Simulation summary

Task: estimate the DFT (r2SCAN) result for TiRuRh2 [P4/mmm].
Answer: resistivity–mean free path product in the basal plane 6.143 10⁻¹⁶ Ω m² and c-axis resistivity scaling figure of merit (ρ0λ) 5.459 10⁻¹⁶ Ω m²

Q: What does GAM give for NbAuAl [P-6m2] (in the HfAuAl lattice)?
A: The resistivity–mean free path product in the basal plane is 17.86 10⁻¹⁶ Ω m² and the c-axis resistivity scaling figure of merit (ρ0λ) is 18.59 10⁻¹⁶ Ω m².

Q: What does DFT (PBEsol) give for LaCuN [P42/mmc]?
A: The resistivity–mean free path product in the basal plane is 10.59 10⁻¹⁶ Ω m², the c-axis resistivity scaling figure of merit (ρ0λ) is 12.61 10⁻¹⁶ Ω m², the VRH Poisson's ratio is 0.315, the longitudinal sound velocity vl (polycrystalline) is 5.099 km s⁻¹, the aggregate shear-wave velocity VS is 2.648 km s⁻¹ and the θD from the mean sound velocity is 345.3 K.

Task: estimate the DFT (PBEsol) result for BaAg2PtAu [I4mm].
Answer: resistivity–mean free path product in the basal plane 23.48 10⁻¹⁶ Ω m², c-axis resistivity scaling figure of merit (ρ0λ) 13.24 10⁻¹⁶ Ω m², VRH Poisson's ratio 0.369, longitudinal sound velocity vl (polycrystalline) 3.182 km s⁻¹, aggregate shear-wave velocity VS 1.450 km s⁻¹ and θD from the mean sound velocity 172.8 K

Q: What does DFT (r2SCAN) give for CuZn3 [I4/mmm]?
A: The resistivity–mean free path product in the basal plane is 8.672 10⁻¹⁶ Ω m² and the c-axis resistivity scaling figure of merit (ρ0λ) is 9.035 10⁻¹⁶ Ω m².

Q: What does DFT (r2SCAN) give for VMoC2 [R3m]?
A: The resistivity–mean free path product in the basal plane is 12.59 10⁻¹⁶ Ω m² and the c-axis resistivity scaling figure of merit (ρ0λ) is 7.313 10⁻¹⁶ Ω m².

Task: estimate the DFT (PBEsol) result for SrCuIn3 [I4mm].
Answer: resistivity–mean free path product in the basal plane 12.62 10⁻¹⁶ Ω m², c-axis resistivity scaling figure of merit (ρ0λ) 14.54 10⁻¹⁶ Ω m², VRH Poisson's ratio 0.291, longitudinal sound velocity vl (polycrystalline) 3.622 km s⁻¹, aggregate shear-wave velocity VS 1.966 km s⁻¹ and θD from the mean sound velocity 225.8 K

Task: estimate the DFT (PBEsol) result for SrLaPd2 [P4/mmm].
Answer: resistivity–mean free path product in the basal plane 17.17 10⁻¹⁶ Ω m², c-axis resistivity scaling figure of merit (ρ0λ) 16.97 10⁻¹⁶ Ω m², VRH Poisson's ratio 0.331, longitudinal sound velocity vl (polycrystalline) 3.346 km s⁻¹, aggregate shear-wave velocity VS 1.681 km s⁻¹ and θD from the mean sound velocity 193.5 K